Simulation summary

r²SCAN shifted to the HSE06 gap gives In₂O₆SnSr (space group R3) a zero-frequency electronic refractive index of 1.95, an ε_inf of 3.81, a real part of the complex refractive index at 589 nm of 2.00, a long-wavelength Δn of 0.034, a birefringence (λ = 589 nm) of 0.034 and an Abbe's number of 24.
r²SCAN+rVV10 shifted to the HSE06 gap predicts that CH₈GaN (space group C2/c) has a zero-frequency electronic refractive index of 1.62, an ε_inf of 2.62, a real part of the complex refractive index at 589 nm of 1.64, a long-wavelength Δn of 0.052, a birefringence (λ = 589 nm) of 0.057 and an Abbe's number of 40.
r²SCAN+rVV10 shifted to the HSE06 gap predicts that Br₆KMgY (space group P-31c) has a zero-frequency electronic refractive index of 1.76, an ε_inf of 3.09, a real part of the complex refractive index at 589 nm of 1.79, a long-wavelength Δn of 0.019, a birefringence (λ = 589 nm) of 0.022 and an Abbe's number of 32.
r²SCAN shifted to the HSE06 gap predicts that Li₃Mg₂O₆Sb (space group C2/m) has a zero-frequency electronic refractive index of 1.75, an ε_inf of 3.05, a real part of the complex refractive index at 589 nm of 1.77, a long-wavelength Δn of 0.026, a birefringence (λ = 589 nm) of 0.027 and an Abbe's number of 54.
r²SCAN+U shifted to the HSE06 gap predicts that Mg₁₄O₁₆VZn (space group P4/mmm) has a zero-frequency electronic refractive index of 1.75, an ε_inf of 3.06, a real part of the complex refractive index at 589 nm of 1.77, a long-wavelength Δn of 0.012, a birefringence (λ = 589 nm) of 0.015 and an Abbe's number of 54.
r²SCAN+rVV10 shifted to the HSE06 gap gives Bi₃Cl₅O₁₀Te₄ (space group C2/m) a zero-frequency electronic refractive index of 2.23, an ε_inf of 4.99, a real part of the complex refractive index at 589 nm of 2.33, a long-wavelength Δn of 0.143, a birefringence (λ = 589 nm) of 0.166 and an Abbe's number of 18.
r²SCAN+rVV10 shifted to the HSE06 gap predicts that C₈H₁₁ClN₄S (space group P-1) has a zero-frequency electronic refractive index of 1.83, an ε_inf of 3.35, a real part of the complex refractive index at 589 nm of 1.90, a long-wavelength Δn of 0.476, a birefringence (λ = 589 nm) of 0.571 and an Abbe's number of 16.
r²SCAN shifted to the HSE06 gap predicts that BaO₈P₂Si (space group C2/m) has a zero-frequency electronic refractive index of 1.64, an ε_inf of 2.68, a real part of the complex refractive index at 589 nm of 1.65, a long-wavelength Δn of 0.028, a birefringence (λ = 589 nm) of 0.029 and an Abbe's number of 86.